Calculated properties

* ZrNbMo2Cr4C4 (I4mm), at 7.5 GPa: r2SCAN+SOC density of states within about 0.4 eV of the Fermi energy 0.582 states/eV per atom
* ordered Al₂.₅Ga₀.₅P₀.₅Sb₁.₅Bi (Cm, no. 8): SevenNet-0 (machine-learned potential) lowest optical phonon frequency at Γ (imaginary shown as negative) 40.52 1/cm
* Ni₂PtMn (P4/mmm, no. 123): LDA elastic stiffness constant C13 189.8 GPa, elastic stiffness constant C33 333.0 GPa, elastic stiffness constant C44 152.0 GPa, largest on-site spin moment 3.079 Bohr magnetons, magnetocrystalline anisotropy per atom (positive favours an easy axis over an easy plane) 0.588 meV atom⁻¹, magnetocrystalline anisotropy energy per unit volume (positive values favor an easy axis) 8.064 MJ/m³
* Nb2V2Cr6CoNi (P2/m): r2SCAN V/N 12.7 Å³ per atom
* Al₂PtCo₃Ir₂ (Pmmm, no. 47), under biaxial strain of -1% in the (001) plane: r2SCAN calculated band gap 0.00 eV
* AlMn₃Ta₂ (P4/mmm, no. 123): LDA density of states within about 0.2 eV of the Fermi energy 1.004 states/eV per atom, spin polarisation near the Fermi level -69.95 %, largest on-site spin moment 0.810 Bohr magnetons
* RhCoCl₆ (R3̄, no. 148), at 6 GPa: revTPSS density of states within about 0.2 eV of the Fermi energy 0.855 states/eV per atom, spin polarisation near the Fermi level 12.68 %, largest on-site spin moment 2.250 Bohr magnetons
* TaNiF₆ (I4/mmm, no. 139): HSEsol largest on-site spin moment 1.009 Bohr magnetons
* ordered PbMo₀.₅W₀.₅O₄ (I4̄, no. 82): HSE06+BSE electron–hole binding energy of the lowest direct excitonic state 0.589 eV, photon energy of the first optically allowed exciton resonance 3.687 eV, n at 589 nm including e–h interaction 2.450
* In₃N₂Sb (P31m, no. 157), [0001] axis strained by +2%, remaining dimensions unchanged: r2SCAN density of states within about 0.4 eV of the Fermi energy 0.208 states/eV per atom, E_strain 3.956 meV atom⁻¹, uniaxial stress σ (positive in tension) 3.023 GPa
* ordered In₀.₄Ga₀.₆P₀.₈Sb₀.₂ (R3m, no. 160): HSE06 calculated lowest direct bandgap 0.337 eV
* molybdenum disulfide (MoS₂) (P6̄m2, no. 187), under biaxial strain of -1.5% in the (0001) plane: r2SCAN+D3(BJ) E_strain 7.876 meV atom⁻¹, ⟨σ∥⟩ (tension positive) -4.484 GPa